First-principles data

r2SCAN on HSE06 geometries predicts that S on N's site next to Sc on Al's site in wurtzite AlN in P63mc (charge 0, spin 1/2, about Cs symmetry, nucleus: Al with 4 N at 1.84 to 1.91 Å, 3.1 Å from the atom with the most spin, mean of 2 alike) (remark: the isotropic part lacks core polarization) has a ²⁷Al isotropic hyperfine coupling constant of 1.36 MHz and a ²⁷Al dipolar hyperfine coupling b (A_∥ = a_iso + 2b) of 2.29 MHz.

DFT-HSE06 predicts that the vacancy-lanthanum pair (V_O–La_Al) in alpha-Al₂O₃ in R-3c, no. 167 (charge +1, spin 1/2, about C1 symmetry, nucleus: Al with 5 O at 1.81 to 1.96 Å, with the most spin) (remark: the isotropic part lacks core polarization) has a ²⁷Al isotropic hyperfine coupling constant of 239 MHz and a ²⁷Al dipolar hyperfine coupling b (A_∥ = a_iso + 2b) of 18.3 MHz.